DFT results

Task: estimate the DFT (r2SCAN) result for GaPtY2 [P4/mmm].
Answer: formation energy -0.9 eV/atom

Task: estimate the DFT (r2SCAN) result for CrPt9Zr2 [P4/mmm].
Answer: formation energy -0.8 eV/atom

Q: What does DFT (r2SCAN) give for Ga3Hf3NiRh2 [P-62m]?
A: The formation energy is -0.8 eV/atom.

Task: estimate the DFT (r2SCAN) result for AtF2Rb [R-3m].
Answer: formation energy -2.0 eV/atom

Q: What does DFT (r2SCAN) give for CoIn3Sc8 [P6_3mc]?
A: The formation energy is -0.4 eV/atom.

Task: estimate the r2SCAN+rVV10 result for InS6Sr2U [R3].
Answer: formation energy -1.7 eV/atom

Q: What does DFT (r2SCAN) give for LaNi4Sn2 [I4/mcm]?
A: The formation energy is -0.4 eV/atom.

Task: estimate the DFT (r2SCAN) result for N3Sr3Ta [P6_3/m].
Answer: formation energy -1.1 eV/atom

Task: estimate the DFT (r2SCAN) result for MgPd2Si2 [Fmmm].
Answer: formation energy -0.5 eV/atom

Q: What does r2SCAN+rVV10 give for PuRb2Se4Zr [P2/m]?
A: The formation energy is -1.7 eV/atom.

Task: estimate the DFT (r2SCAN) result for CrO8Pa2Sr [Cmmm].
Answer: formation energy -3.2 eV/atom

Q: What does DFT (r2SCAN) give for Mo12Ge3Si [Pmmm]?
A: The formation energy is -0.2 eV/atom.

Q: What does DFT (r2SCAN) give for CaH8La2 [Immm]?
A: The formation energy is -0.7 eV/atom.

Q: What does DFT (r2SCAN) give for Cu2Ta [P6/mmm]?
A: The formation energy is 0.0 eV/atom.

Q: What does DFT (r2SCAN) give for Ca4NPd2 [I4/mmm]?
A: The formation energy is -0.7 eV/atom.

Task: estimate the r2SCAN+U result for tetragonal CrF3Rb perovskite [I4/mcm].
Answer: formation energy -2.9 eV/atom

Q: What does DFT (r2SCAN) give for Ru2CuAl3 [Cmmm]?
A: The formation energy is -0.7 eV/atom.

Task: estimate the DFT (r2SCAN) result for NaCa2LaS4 [P2/m].
Answer: formation energy -2.3 eV/atom

Task: estimate the r2SCAN+rVV10 result for C12H12Ag2CoN8 [P-421c].
Answer: formation energy 0.0 eV/atom

Q: What does DFT (r2SCAN) give for Ca2(O2)F2 [C2/m]?
A: The formation energy is -3.2 eV/atom.

Task: estimate the r2SCAN+rVV10 result for RbPdPaTe3 [Cmcm].
Answer: formation energy -1.1 eV/atom

Q: What does DFT (r2SCAN) give for GaRh5V2 [Pbam]?
A: The formation energy is -0.5 eV/atom.

Task: estimate the DFT (r2SCAN) result for Mo6W5Zr [Immm].
Answer: formation energy 0.0 eV/atom

Q: What does DFT (r2SCAN) give for Ca2Cu3Si2 [C2/m]?
A: The formation energy is -0.3 eV/atom.